First-principles data

elementary step AlClF2* + * → AlClF* + F* on NiAl(100) with Al termination by harmonic transition-state theory on r2SCAN+rVV10//rev-vdW-DF2 (remark: the same calculation in rev-vdW-DF2 missed its lab check on barriers) => log10 of the forward rate constant in s⁻¹ at 200 °C 6.9, log10 of the forward rate constant in s⁻¹ at 300 °C 8.0, log10 of the forward rate constant in s⁻¹ at 400 °C 8.8, log10 of the backward rate constant in site⁻¹ s⁻¹ at 300 °C and unit coverages 8.6, base-10 logarithm of the reactive sticking coefficient at 300 °C 0.0
monoclinic HfO2 (P2_1/c), pair made of silicon substituting for hafnium and silicon substituting for hafnium, charge -1, spin 1/2, about C1 symmetry, nucleus: O with 3 Hf at 2.11 to 2.21 Å, 2.59 Å from the atom with the most spin by DD-PBE0 on HSE06 geometries (remark: this charge is never the stable one) => a_iso(¹⁷O) -39.8 MHz, axial component of the ¹⁷O hyperfine tensor, (A∥ − A_iso)/2 -6.88 MHz, electric quadrupole interaction constant eQV_zz/h of O-17 0.92 MHz, Voronoi spin population of the atom 0.061 electrons
γ-InSe (R3m) doped with Zn on 3.12% of the In sites (5.3×10²⁰ cm⁻³), bulk, supercell with neutral dopants, site next to 3 Se and 1 In in the lower (−z) half-layer, fixed undoped r2SCAN+rVV10 lattice, Wyckoff site symmetry 3m, spin-orbit coupling omitted by r2SCAN on r2SCAN+rVV10 geometries (remark: the same calculation in HSE06 missed its lab check; another form is close in energy, and other methods may prefer it) => m_opt,c of the pristine host under rigid-band hole doping to the same carrier concentration 0.249 m0, rigid-band in-plane (⊥ c) optical effective mass of the undoped host at the same hole density 1.37 m0
Si0.5Ge0.5(100)-(2×1) with one H per dimer atom plus 13.1 additional O per nm², recoil ejection of OH from the surface, 1.22 nm² cell, 0 K, one simulation of a 7.268 eV kick along the outward normal to the whole OH unit, which is anchored by 1 O-Si bond and whose O sits 0.26 Å below the top atom by r2SCAN molecular dynamics => net potential-energy increase ΔE_p after 6.23 fs 1.88 eV, net potential-energy increase ΔE_p after 13.83 fs 3.84 eV, net potential-energy increase ΔE_p after 22.8 fs 5.10 eV, net potential-energy increase ΔE_p after 34.8 fs 5.67 eV, net potential-energy increase ΔE_p after 49.8 fs 5.84 eV, net potential-energy increase ΔE_p after 66.3 fs 6.15 eV
strontium-doped Hf0.5Zr0.5O2 in the polar Pca2_1 phase, Sr on 3.12% of cation sites with compensating V_O on 1.56% of O sites, epitaxially strained to the (001) plane of the polar phase at +3% biaxial strain, in its own lowest-energy orientation, single Zr16Hf15SrO63 SQS by LDA (remark: not checked against measurements) => energy relative to the polar orthorhombic Pca2_1 film -24.5 meV per formula unit
BN (F-43m), Mg on B's site next to a vacancy of N, charge 0, atom: B with 3 N at 1.50 to 1.53 Å, 1.7 Å from the defect by r2SCAN ΔSCF (remark: such values missed their lab check, which had only other elements) => B 1s binding energy shift with respect to the pristine bulk -0.46 eV, B 1s BE shift due to initial-state effects, relative to the perfect lattice 0.43 eV, ΔE_B(B 1s) due to final-state effects (vs. the pristine host) -0.89 eV
gas-phase formation of Nb(NH2)2Cl3 and HCl from Nb(NH2)Cl4 and NH3 by protonolysis by ωB97X-D3(BJ) => ΔS‡(298 K, 1 bar) relative to separated reactants on the singlet surface -146.0 J/(mol K), zero-point energy correction to the activation enthalpy from separated reactants (singlet pathway) -5.4 kJ mol⁻¹
the gas-phase protolysis Ir(MeCp)(chd) + HBr → Ir(chd)Br + MeCpH, MeCpH: 1-methylcyclopentadiene, chd: 1,3-cyclohexadiene by ωB97X-D3(BJ) => first reactant's reacting Ir–C bond length 2.18 Å, Mayer bond order in reactant 1 of the Ir–C bond involved in the reaction 2.12, Hirshfeld charge q_Ir in reactant 1 0.15 e, H–Br interatomic distance for the bond undergoing reaction in the second reactant 1.42 Å, MBO(H–Br) for the reacting bond in the second reactant 0.99
bulk solid phase of Sc2O3 (Ia-3), etch reaction 1/2 Sc2O3(s) + 3 Hhfac(g) → Sc(hfac)3(g) + 1.5 H2O(g) by RPBE//r2SCAN+rVV10 (remark: only r2SCAN+rVV10 has a lab check's verdict; the last uptake includes an O atom's return to its site) => energy change of the overall reaction per etched atom -0.78 eV
TiSi2 (Cmcm), self-supporting film (orientation (010), thickness 1.58 nm), 11 atomic layers thick, Si surface and Ti subsurface layers on each side, 1.99 Å apart before relaxation by r2SCAN (remark: this method missed its lab check on elements' work functions) => workfunction ϕ 5.26 eV
an O vacancy in a stack of monoclinic HfO2(001) between Ti3AlC(001) electrodes, 4.3 Å from the electrode's outer plane at interface 2, in the monoclinic HfO2, at a site bonded to 4 Hf, 7.5×10¹³ per cm² by HSE06 (remark: one site in one model; includes a false magnetism of the electrode; only its sign was checked against measurements) => change in electron barrier height, ΔΦ_B,n (positive = higher EWF) 0.02 eV
BaF2(111) slab, reaction Ba* + 2 F* + SiH4(g) → Ba vacancy + BaHF(g) + SiH3F(g) at a top Ba atom (originally bonded to 7 F), 1.48 nm² surface cell by ωB97M-V//r2SCAN+rVV10 (remark: r2SCAN+rVV10 missed its lab check on which materials etch) => energy change of the overall reaction per etched atom 7.36 eV
α-In2Se3-type monolayer In2SeTe2 (Te-In-Se-In-Te, bottom to top), second-lowest form kept from a search in a 3×1 cell, on the polar form's lattice, space group P1 by r2SCAN+rVV10 (remark: not checked against measurements; only roughly relaxed, and may have returned to the polar or another known form) => energy relative to the polar form 51.00 meV per 5-atom cell, magnitude of ΔV across it 0.47 V, separation of the two outermost atomic planes 6.98 Å
clean NiSi(010) slab (Miller indices referred to the Pnma cell with b shortest), surface Si atom (bonded to 4 Ni and Si, and to Ge of the adsorbate; level with the adsorbate-free surface's top heavy atom) beside intact adsorbed GeCl4, adsorbed at an areal density of 0.89/nm² by PBEsol ΔSCF on r2SCAN+rVV10 geometries (remark: its lab check passed, but had no case like this; the thin slab distorts; the surface is metastable, as it has a lower form; partly dissociated, with a bond stretched by over 18%; at best metastable, as a reacted form is lower) => Si 2p3/2 binding energy (referenced to the Fermi level, calibrated to one measured line) 99.62 eV, Si 2p3/2 binding energy shift relative to the substrate peak -0.14 eV
OH adsorption complex on an isolated two-dimensional MoSe2 single layer, coverage 0.66 per nm², reacted: split into O (on Mo) and SeH (with Se from the surface, unbound), 1 O-H bond opened by rev-vdW-DF2//r2SCAN+rVV10 (remark: not checked against measurements; other products may be lower) => reactive adsorption energy E_ads vs. gas-phase adsorbate (more negative = stronger binding) -1.07 eV
interstitial O near the interface of amorphous HfO2 on amorphous InGaZnO4, 0.8 Å into the amorphous InGaZnO4 from interface 2, bonded to 1 Hf + 1 In + 1 O at charge +1, bonded to 1 Ga + 2 Hf at charge -2 by HSE06 (remark: one site in one model; the defect moves or rebonds away from this site; its depth differs with its charge) => net spin magnetic moment in charge state -1 1 μ_B, shortest bond length of the O atom, to Ga, charge state -1 1.994 Å, IAO atomic charge of O for the defect in charge state -1 -0.85 e, Hirshfeld spin moment of the O atom carrying the most spin, charge state -1 0.74 μ_B
clean TiN(100) surface, Br atom (bonded to Si, and to Ti of the surface; one of 4 alike) of intact adsorbed SiBr4, adsorbed at an areal density of 0.86/nm² by RPBE ΔSCF on r2SCAN+rVV10 geometries (remark: not checked against measurements; partly dissociated, with a bond stretched by over 18%; at best metastable, as a reacted form is lower) => Br 3d5/2 BE shift (after adding the work function of the surface without adsorbates, reference: Br attached to Si in SiBr4 vapor) -5.09 eV
2H-AlN, pair made of a nitrogen vacancy and yttrium substituting for aluminum, charge -2, spin 1/2, about Cs symmetry, nucleus: Y with 4 N at 2.22 to 2.90 Å, part of the defect and with the most spin by DD-PBE0 on HSE06 geometries (remark: hardly checked against measurements for such a metal; the orbital term is left out, and may be large; the isotropic part lacks core polarization) => A_iso(⁸⁹Y) -20.7 MHz, A_dip(⁸⁹Y) (A∥ = A_iso + 2A_dip) -12.6 MHz
H_i at the (10-12) twin boundary in WC-type TaN, ground-state solute position, one solute per 0.69 nm² of boundary by r2SCAN => minimum H-Ta distance from the solute 1.93 Å, minimum H-N distance from the solute 2.36 Å, Bader charge of the hydrogen solute -0.60 e, Voronoi volume of the H solute 10.9 Å3
gas-phase dissociation MnCp(CO)(OH2) → Mn(CO)(OH2) + Cp by r2SCAN-D4//ωB97X-D3(BJ) (remark: not checked against measurements; a ground state's spin is unsure) => bond dissociation energy (BDE) at 0 K 3.42 eV
single Co adatom at a type-A step edge (square microfacet) of Re(0001) by transition-state theory on PBEsol with r2SCAN+rVV10's prefactor (remark: the same calculation in r2SCAN+rVV10 missed its lab check on barriers; functionals disagree on its spin) => hopping rate per path for step descent at 25 °C 0.0096 s⁻¹, hopping rate per path for step descent at 100 °C 8.4 s⁻¹, hopping rate per path for step descent at 250 °C 19000 s⁻¹, hopping rate per path for step descent at 400 °C 1.4e+06 s⁻¹
cubic GaAs, pair made of an arsenic vacancy and silicon substituting for gallium, charge +1, spin 1/2, about Cs symmetry, nucleus: As with 4 Ga at 2.45 to 2.46 Å, 6.18 Å from the atom with the most spin, mean of 2 alike by HSE06 (remark: this charge is never the stable one; the isotropic part lacks core polarization; in a test radical the isotropic part was over 25% off the all-electron value) => isotropic part of the ⁷⁵As hyperfine interaction 27.2 MHz, axial hyperfine interaction parameter b for ⁷⁵As (where A∥ = a + 2b) 5.62 MHz
single Sn adatom at a triangular-microfacet step edge (B step) on the (111) face of Ag by RPBE (remark: the adatom is metastable, as it's lower once it enters or rearranges the surface) => E(step foot) − E(terrace) -0.532 eV
cubic Y2O3 (Ia-3), yttrium-vacancy-assisted migration of yttrium-site hafnium, path: the lowest for long-range travel, charge -2 by PBEsol (remark: a rival form or path lies close; not checked against measurements) => migration volume (positive if pressure raises the barrier) 6.3 Å3, lowest slope of migration energy vs. tensile biaxial strain in the (001) plane among hop orientations -253 meV/%, biaxial strain sensitivity of the activation energy for migration, (001) plane, tension positive, signed maximum over orientations 73 meV/%, (∂E_m/∂ε)_min over orientations, uniaxial stress along [110], tension positive -148 meV/%, largest (most positive) strain coefficient of the migration energy among orientations, under uniaxial tension along [110] 51 meV/%
Pt (Fm-3m), [11-2]-oriented open step edge on the (111) face, obtained from the unreconstructed stepped (354) surface with single-layer steps and 11.1 Å terraces by RPBE on rescaled PBEsol geometries (remark: such dipoles came out smaller than the few measured ones) => step dipole moment per repeat unit (positive when it reduces the work function) 0.260 D
gas-phase decomposition of weakly associated SnF4(C2H4)⁻ to weakly associated SnF3(C2H4)⁻ + F by ωB97M-V//ωB97X-D3(BJ) (remark: not checked against measurements) => E_diss at 0 K 2.76 eV
interstitial H near the interface of Si3N4 on the polar faces of GaN, depth 1.0 Å in amorphous Si3N4 from interface 1 (Ga-polar (0001) GaN/a-Si3N4), q = +1: bonded to 1 N, q = -1: bonded to 1 Si by HISS (remark: one site in one model; the defect moves or rebonds away from this site; the same calculation in HSE06 missed its lab check) => (+1/-1) charge transition level above the VBM of GaN 3.36 eV
Re at the coincidence interface of Cu(111) with bcc Ta(110), 0.78 nm² of interface per solute atom, supercell with 14:10 surface cells, rotation angle 10.2°, in-plane strains in Ta of 3.1% and -2.7% by PBEsol (remark: the same calculation in r2SCAN missed its lab check; an idealized interface, with no sites tried inside the Ta; the conductor would break within itself first) => ΔW_sep per solute atom (Rice-Wang), solute on the Cu fracture surface, negative for embrittlement 1.41 eV
initially bare VN(100), after replacing 3.0 N per nm² by 3 Cl each, 0.67 nm² cell by rev-vdW-DF2//r2SCAN+rVV10 (remark: a rebuilt layer, which a real surface needn't reach; its electronic state is in doubt) => electronic work function 5.25 eV, modification-induced work function change, ΔΦ 1.21 eV
Ti2AlN (P63/mmc), K migration by the vacancy mechanism, on Al's site, paired with a vacancy of Al by r2SCAN (remark: this method missed its lab check) => Q at fixed vacancy concentration 0.35 eV
gaseous MnCp(CO)2(N2), name: dicarbonyl(cyclopentadienyl)(dinitrogen)manganese by B2GP-PLYP-D3(BJ)//ωB97X-D3(BJ) (remark: not checked against measurements; spin-contaminated; an electronic state is unsure) => anion vertical detachment energy (anion consists of loosely bound fragments) 1.64 eV
4H-SiC, pair made of phosphorus substituting for silicon and chlorine substituting for carbon, 4H polytype, charge 0, Cs symmetry, local vibrational mode: the 2nd highest of 3, mostly of atoms other than the defect's P, in a phonon gap by r2SCAN (remark: its lab check passed, but had no case like this) => harm. freq. 670 cm-1, harmonic frequency with ¹³C replacing one ¹²C atom 1.81 Å from the defect's P 652 cm-1